At the r2SCAN level, monoclinic HfRhLi4O6 (#5) shows an effective valence band density of states (300 K) of 2.2e+20 per cm³, an energy separation to the next valence band of the same spin of 0.14 eV and a depth of the opposite-spin valence-band top below the VBM of 0.21 eV.
According to r2SCAN+U, tetragonal RhFeCoO4 (#91) has an effective valence band density of states (300 K) of 6.6e+19 per cm³, an energy separation to the next valence band of the same spin of 0.04 eV and a depth of the opposite-spin valence-band top below the VBM of 0.30 eV.
At the r2SCAN+U level, monoclinic Ni3CuLi4O8 (#12) shows an effective valence band density of states (300 K) of 6.2e+19 per cm³, an energy separation to the next valence band of the same spin of 0.15 eV and a depth of the opposite-spin valence-band top below the VBM of 0.00 eV.
At the r2SCAN level, orthorhombic Ti2EuNaO6 (#31) shows an effective valence band density of states (300 K) of 2.8e+20 per cm³, an energy separation to the next valence band of the same spin of 0.00 eV and a depth of the opposite-spin valence-band top below the VBM of 0.22 eV.